DFT results

NdSm₂Ta₃O₁₂ (space group P2₁/c); r2SCAN (remark: without LO-TO splitting); highest-frequency Γ mode without LO–TO splitting: 863 cm⁻¹